Formula & Space group & Case & Functional & Remark & Substitution energy [eV] \\
\hline
double perovskite MoMgBa2O6 & - & zinc replacing magnesium, 1 out of 4 & DFT-HSE06 & doubtful: it includes the strain energy of another functional's geometry & 2.9 \\
GeAs2Te4 & No. 166 & indium replacing germanium, 1 out of 4 & DFT-HSE06 & doubtful: it includes the strain energy of another functional's geometry & -0.3 \\
1T-titanium disulfide & - & nickel replacing titanium, 1 out of 9 & DFT-r2SCAN & doubtful: it includes the strain energy of another functional's geometry & 4.3 \\
KO2Cl & Cmcm & Br substituting for Cl, 1 in 8 & SevenNet-0+D3(BJ) (machine-learned potential) & - & 0.1 \\
chalcopyrite silver gallium sulfide & No. 122 & mercury replacing silver, 1 out of 8 & DFT-PBEsol & - & 1.1 \\
MoW3S7Te & No. 156 & bismuth replacing tellurium, 1 out of 4 & DFT (LDA) & doubtful: it includes the strain energy of another functional's geometry & 1.3 \\
rock-salt yttrium nitride & - & magnesium replacing yttrium, 1 out of 16 & MS-B86bl & doubtful: it includes the strain energy of another functional's geometry & 3.6 \\
B2 NiAl & Pm-3m & Be substituting for Ni, 1 in 16 & DFT-r2SCAN & doubtful & 1.4 \\
TaNbW2 & F-43m & Pb substituting for Nb, 1 in 8 & r2SCAN+SOC & doubtful & 2.4 \\
chalcopyrite CdSnAs2 & I-42d & Mo substituting for Sn, 1 in 8 & DFT-r2SCAN & - & 1.5 \\
Mo3TiS7Se & No. 6 & arsenic replacing sulfur (site 6 of 7), 1 out of 28 & vdW-DF2 & doubtful: it includes the strain energy of another functional's geometry & 2.2 \\
MoW2S5Te & No. 156 & phosphorus replacing sulfur (site 2 of 5), 1 out of 20 & HSE06+D3(BJ) & doubtful: it includes the strain energy of another functional's geometry & 1.8 \\
Zn4Se3Te & Pmm2 & S substituting for Te, 1 in 4 & r2SCAN+D3(BJ) & - & -0.8 \\
GeCu2O4 & No. 15 & chromium replacing germanium, 1 out of 4 & DFT-HSE06 & doubtful: it includes the strain energy of another functional's geometry & -0.1 \\
Al3Ga2Ba3 & No. 194 & lithium replacing gallium, 1 out of 8 & DFT-PBEsol & - & 1.2 \\
CZTS (Cu2ZnSnS4) & No. 121 & lutetium replacing tin, 1 out of 4 & SCAN+rVV10 & - & -3.3 \\
1T-zirconium ditelluride & No. 164 & lead replacing zirconium, 1 out of 9 & DFT (LDA) & - & 3.1 \\
Ga3In3SeTe5 & No. 8 & aluminum replacing gallium (site 2 of 3), 1 out of 9 & HSE06+D3(BJ) & - & -0.1 \\
Ba3NF3 & No. 11 & phosphorus replacing nitrogen, 1 out of 4 & DFT-r2SCAN & - & -0.6 \\
Bi2Si3O9 & No. 176 & erbium replacing bismuth, 1 out of 4 & SevenNet-0 (machine-learned potential) & - & -5.7 \\
La3CoBi & R-3m & In substituting for Bi, 1 in 7 & DFT-PBEsol & - & 0.9 \\
In3Ni2 & No. 164 & erbium replacing indium (11-fold site), 1 out of 18 & DFT-PBEsol & - & -0.2 \\
FeLa2LiO6 & No. 148 & ruthenium replacing iron, 1 out of 4 & DFT-HSE06 & not the ground state & 0.1 \\
scheelite-type scandium vanadate & No. 88 & rhenium replacing vanadium, 1 out of 8 & DFT-PBEsol & doubtful: two programs disagree under PBEsol & 4.2 \\
W2GeSi3 & No. 11 & aluminum replacing germanium, 1 out of 4 & DFT-PBEsol & - & -0.5 \\
TeSe3O & No. 1 & arsenic replacing selenium (site 4 of 6), 1 out of 18 & DFT-PBEsol & - & 1.0 \\
InRuNb6 & No. 200 & iridium replacing ruthenium, 1 out of 4 & DFT-HSE06 & - & -0.9 \\
MoVC & No. 29 & sulfur replacing carbon, 1 out of 8 & PET-MAD-S 1.6 (machine-learned potential) & - & 0.9 \\
Yb2CN2O2 & No. 164 & selenium replacing nitrogen, 1 out of 8 & r2SCAN-L & doubtful: it includes the strain energy of another functional's geometry & 5.6 \\
MgCdTe2 & P1 & Ga substituting for Cd (site 1 of 2), 1 in 8 & r2SCAN+D3(BJ) & doubtful: it includes the strain energy of another functional's geometry & 1.3 \\
Zn3Rh2Y & No. 191 & lithium replacing zinc, 1 out of 18 & PET-OMat-S (machine-learned potential) & - & 0.5 \\
perovskite lanthanum titanium trioxide & No. 62 & hydrogen replacing oxygen (4-fold site), 1 out of 24 & DFT-PBEsol & - & 5.2 \\